DFT results

DFT (r2SCAN) predicts that IrNi3Ag4 [R3m] (remark: doubtful) has a formation enthalpy of 0.28 eV/atom.